DFT results

tetragonal TaCu (101) (space group P4/nmm), thickness t = 10.4 Å by AM05 → electron work function 4.17 eV
monoclinic ordered Ta<sub>0.5</sub>Nb<sub>0.5</sub>MoSe<sub>4</sub> (space group Cm) by r²SCAN+D3(BJ) → ΔE<sub>f</sub> -0.84 eV/atom
trigonal HfNi<sub>2</sub>As<sub>2</sub> (space group P-3m1) by PBEsol+DMFT → maximum long-time d-shell magnetic moment in the paramagnetic phase 0.067 Bohr magnetons, max. instantaneous d moment 0.992 Bohr magnetons
tetragonal Sc<sub>2</sub>ZnAl<sub>2</sub> (100) (space group P4/mbm), thickness t = 6.5 Å by HSE12s → electron work function 3.46 eV